gas-phase reaction Hf(MeCp)2(CH3)2 + Si(OH)2(OSiH3)2 → Hf(OSi(OH)(OSiH3)2)(MeCp)2(CH3) + CH4, second reactant: a molecular model of a geminal silanol; surface modeled: silica | PBE0-D3(BJ)//ωB97X-D3(BJ) (remark: not checked against measurements) | enthalpy change from reactants to products at 298 K: -211.9 kJ/mol
gas-phase abstraction Cu(N,N'-diisopropylacetamidinate) + O → Cu(CH3CH(CH3)NC(CH2)NCH(CH3)CH3) + OH, iPr-amd: N,N'-diisopropylacetamidinate | PW6B95-D3(BJ)//ωB97X-D3(BJ) (remark: the same calculation in ωB97M-V missed its lab check on transition metals' reaction enthalpies) | enthalpy change from reactants to products at 298 K: -28.2 kJ/mol
gas-phase ligand exchange MoCp2Cl2 + BH3 → MoHCp2Cl + BH2Cl | PW6B95-D3(BJ)//ωB97X-D3(BJ) (remark: not checked against measurements) | enthalpy change from reactants to products at 298 K: -50.5 kJ/mol
gas-phase ligand exchange MoCp(CO)2(NO) + Al(CH3)3 → Mo(CH3)(CO)2(NO) + Al(CH3)2Cp | PBE0-D3(BJ)//ωB97X-D3(BJ) (remark: not checked against measurements) | enthalpy change from reactants to products at 298 K: 223.7 kJ/mol